Simulation summary

When the reaction O-H* + AlCl3 → O-AlCl2* + HCl (first ligand exchange) on OH-terminated β-Ga2O3(010) with 5.8 terminal OH/nm² plus 5.8 bridging OH/nm² (cell cross-section 1.37 nm² parallel to the surface) is calculated with rev-vdW-DF2//r2SCAN+rVV10 (remark: r2SCAN+rVV10 missed its lab check on barriers; a lower path may exist; the saddle may be that of another motion), the activation barrier (from an intermediate) is 1.00 eV, the transition-state energy (relative to the separated reactants) is -1.81 eV and the reverse barrier (from an intermediate) is 1.00 eV.